DFT results

| Compound | Space group | Functional | me* [m0] |
|---|---|---|---|
| In₂SSe₂ | Imm2 | r²SCAN | 0.17 |
| GaAl₂P₂Sb | I4̄m2 | mTASK | 0.31 |
| CsZnInBr5Cl | P1 | GGA-PBEsol | 0.56 |
| SnPt3S6Se2 | P3m1 | r2SCAN+D3(BJ) | 0.61 |
| Rb₅LiSOTe | P4mm | r²SCAN | 0.40 |
| Be₂Zn₃CdSe₄Te₂ | P1 | GGA-PBEsol | 0.13 |
| CaMg5As4 | P-3m1 | mBEEF | 0.38 |
| MgZn₃STe₃ | R3m | r²SCAN | 0.16 |